{"formula": "CuSbTe", "sg": "Pnma", "case": "Fe substituting for Cu, 1 in 8", "xc": "GGA-PBEsol", "remark": "doubtful: the moment doesn't fit the electron count, so bands are partly filled on this k-mesh", "net spin moment of the cell [μB]": 2.67, "largest spin moment on one atom [μB]": 2.335}
{"formula": "monoclinic HgZnS2", "sg": "Pm", "case": "neutral S vacancy (site 5 of 6), supercell of 24 atoms", "xc": "r²SCAN", "calculated widest gap near the Fermi level [eV]": 0.735, "calculated gap between filled and empty levels [eV]": 0.735}
{"formula": "rhombohedral ZrTiV2N4", "sg": "R3m", "case": "substitutional O impurity at the N site (site 4 of 8), x_O = 12.5%", "xc": "GGA-PBEsol", "density of states within about 0.4 eV of the Fermi level [states/eV per atom]": 0.607}
{"formula": "monoclinic Mg5HfAu6 (100) surface", "sg": "C2/m", "case": "13.9 Å thick", "xc": "SG4", "work function [eV]": 4.03}
{"formula": "orthorhombic SrScAgSSe2 (110) surface", "sg": "Cmcm", "case": "11.5 Å thick", "xc": "DFT-LDA", "remark": "doubtful: it includes the strain energy of another functional's geometry", "surface energy [J/m²]": 0.76}
{"formula": "cubic Mn2CoAl", "sg": "F-43m", "case": "substitutional Li impurity at the Al site, 1 out of 8", "xc": "r²SCAN", "remark": "doubtful", "substitution energy [eV]": 1.72}
{"formula": "tetragonal Pd4Pt2AlIn", "sg": "I4/mmm", "xc": "r²SCAN", "volume [Å³ per atom]": 15.3}
{"formula": "TiNbSi2As2", "sg": "P4mm", "case": "V substituting for Ti, 1 in 4", "xc": "GGA-PBEsol", "density of states within about 0.4 eV of the Fermi level [states/eV per atom]": 0.293}